Compound	System	Method	Remark	Result
SiO2/Si(001) interface (model 2)	Si dangling bond (backed by three Si, a centre of the Pb family) near the interface, z = 1.3 Å into Si, with z = 0 at interface 2	DFT-HSE06	one site in one model; one charge is only metastable; this method failed its lab check	transition level above valence band of Si (+1/0) -0.18 eV; transition level below conduction band of Si (+1/0) 1.31 eV; transition level above valence band of amorphous SiO2 (+1/0) 3.55 eV; transition level below conduction band of amorphous SiO2 (+1/0) 3.92 eV
Si3N4/Si(001) interface with a nearby nitrogen vacancy	Δz = 0.1 Å into Si from interface 1, site with coordination 3 (all Si)	HISS	one site in one model; the same calculation in HSE06 missed its lab check	transition level above valence band of Si (+1/0) 0.54 eV; transition level above valence band of Si (0/-1) 1.17 eV
silicon dangling bond with two Si neighbors and one O neighbor, near the interface of a HfO2/SiO2 bilayer on Si(001)	0.6 Å below the upper SiO2/Si(001) interface (interface 1), in the Si	TASK	one site in one model; one charge is only metastable; the same calculation in HSE06 failed its lab check	transition level above valence band of Si (0/-1) 1.27 eV
interstitial H atom near the interface of a Si4O5N2 layer on Si(001)	0.5 Å from interface 2 into the Si, q = +1: bonded to 1 N, q = -1: bonded to 1 Si	DFT-HSE06	one site in one model; its depth differs with its charge; this method missed its lab check	transition level above valence band of Si (+1/-1) 1.11 eV; transition level below conduction band of Si (+1/-1) 0.02 eV; transition level above valence band of amorphous Si4O5N2 (+1/-1) 3.32 eV; transition level below conduction band of amorphous Si4O5N2 (+1/-1) 2.68 eV
HfO2/Si(001) interface with a nearby oxygen vacancy	4.2 Å from the lower Si(001) interface (interface 2) into the amorphous HfO2, bonded to 3 Hf atoms	TASK	one site in one model; one charge is only metastable; the defect moves or rebonds away from this site; not converged with the cell's size; a lower structure may be missing; the same calculation in HSE06 missed its lab check	transition level above valence band of Si (+2/+1) 2.35 eV; transition level above valence band of Si (+2/0) 1.61 eV